- orthorhombic CaAuAl (#62): r2SCAN highest phonon frequency 279 cm-1, mean phonon frequency 158 cm-1, Debye temperature of the mean phonon frequency 303 K, widest phonon gap 34 cm-1, zero point energy 29.4 meV/atom, isochoric specific heat at 298 K 0.268 J/(g K)
- monoclinic Th(SO4)(TeO3) (#14): r2SCAN and r2SCAN+rVV10 static dielectric constant 12
- tetragonal LaYCu2O2S2 (#99): r2SCAN rms displacement at 298 K (La, c) 0.081 Å, rms displacement at 298 K (La, perpendicular to c) 0.070 Å, rms displacement at 298 K (Y, c) 0.078 Å, rms displacement at 298 K (Y, perpendicular to c) 0.077 Å, rms displacement at 298 K (Cu, c) 0.144 Å, rms displacement at 298 K (Cu, perpendicular to c) 0.145 Å
- FeF4 (P21/c): r2SCAN+U+rVV10 vibrational free energy (50 K) 58 meV/atom, vibrational free energy (100 K) 56 meV/atom, vibrational free energy (200 K) 45 meV/atom, vibrational free energy (298 K) 25 meV/atom, vibrational free energy (600 K) -73 meV/atom, vibrational free energy (1000 K) -259 meV/atom